Simulation summary

compound & symmetry & theory & calculated band gap Eg [eV] \\
\hline
Ba4Sb2O & I4mm & HSE06 & 1.17 \\
Fe3Nb2Si & P63/mmc & r2SCAN & 0.00 \\
C22H16N2O8 & P-1 & HSE06 & 3.23 \\
GaZr2ScC & P4/mmm & r2SCAN & 0.00 \\
CaRb2H4 & I4/mmm & HSE06 & 4.42 \\
C17H18N2OS & P-1 & HSE06 & 3.83 \\
ZnCoCl4 & C2221 & HSE06 & 4.49 \\
SnAlCsF6 & Cm & HSE06 & 5.72 \\